disilicon dinitride oxide (space group Cmc21), chlorine on the oxygen site (Cl_O) by r²SCAN → Bader charge on Cl for defect charge state q = +1 -0.83 e, Bader charge on Cl for defect charge state q = -1 -0.78 e
zinc-blende indium(III) arsenide, chlorine in an interstitial position (Cl_i) by r²SCAN+rVV10 → Bader charge on Cl for defect charge state q = +1 -0.62 e
bixbyite scandium(III) oxide, chlorine in an interstitial position (Cl_i) by r²SCAN → Bader charge on Cl for defect charge state q = +3 0.75 e, Bader charge on Cl for defect charge state q = +1 0.06 e, Bader charge on Cl for defect charge state q = -1 -0.70 e
anatase titania (space group I41/amd), chlorine in an interstitial position (Cl_i) by r²SCAN → Bader charge on Cl for defect charge state q = +3 0.84 e, Bader charge on Cl for defect charge state q = +1 0.11 e, Bader charge on Cl for defect charge state q = -1 -0.59 e
c-boron nitride, chlorine on the nitrogen site (Cl_N) by r²SCAN → Bader charge on Cl for defect charge state q = +2 -0.82 e, Bader charge on Cl for defect charge state q = +1 -0.81 e, Bader charge on Cl for defect charge state q = 0 -0.81 e, Bader charge on Cl for defect charge state q = -1 -0.80 e, Bader charge on Cl for defect charge state q = -2 -0.81 e
cubic boron monoarsenide (space group F-43m), chlorine in an interstitial position (Cl_i) by r²SCAN → Bader charge on Cl for defect charge state q = +1 -0.80 e, Bader charge on Cl for defect charge state q = -1 -0.77 e
monoclinic zirconium oxide, chlorine in an interstitial position (Cl_i) by r²SCAN → Bader charge on Cl for defect charge state q = +3 0.72 e, Bader charge on Cl for defect charge state q = +1 0.07 e, Bader charge on Cl for defect charge state q = 0 -0.53 e, Bader charge on Cl for defect charge state q = -1 -0.68 e
lead zirconate titanate 50/50 (space group R3m), chlorine on the oxygen site (Cl_O), at the 9b lattice site, whose 1 titanium and 1 zirconium neighbours lie at a mean distance of 2.05 Å by r²SCAN → Bader charge on Cl for defect charge state q = +1 -0.72 e
cuprite (dicopper oxide), chlorine in an interstitial position (Cl_i) by r²SCAN → Bader charge on Cl for defect charge state q = 0 -0.61 e, Bader charge on Cl for defect charge state q = -1 -0.69 e
zinc-blende aluminium arsenide (space group F-43m), chlorine in an interstitial position (Cl_i) by r²SCAN → Bader charge on Cl for defect charge state q = +1 -0.77 e, Bader charge on Cl for defect charge state q = -1 -1.05 e
alpha-SnO (space group P4/nmm), interstitial Cl by r²SCAN+rVV10 → Bader charge on Cl for defect charge state q = +1 -0.68 e
cubic yttrium(III) oxide, chlorine on the oxygen site (Cl_O) by r²SCAN → Bader charge on Cl for defect charge state q = +1 -0.78 e
hafnium orthosilicate (space group I41/amd), chlorine in an interstitial position (Cl_i) by r²SCAN (remark: the guest may have taken a host atom's site; this charge state isn't settled) → Bader charge on Cl for defect charge state q = -3 -0.67 e
2H-tungsten(IV) selenide, chlorine on the selenium site (Cl_Se) by r²SCAN+rVV10 → Bader charge on Cl for defect charge state q = +1 -0.57 e
Cl_N in a stack of (010)-oriented m-ZrO2 between (001)-oriented TiN electrodes with an O excess of 5.5 nm⁻², at interface 1 in the electrode's terminating plane, bound to 5 Ti, defect density 9.2×10¹³ per cm² by LAK (remark: one site in one model) → Bader charge of the Cl atom -0.77 e
Al7BN8 (space group Cm), chlorine in an interstitial position (Cl_i), chemically ordered alloy by r²SCAN (remark: the guest may have taken a host atom's site; this charge state isn't settled) → Bader charge on Cl for defect charge state q = +3 -0.90 e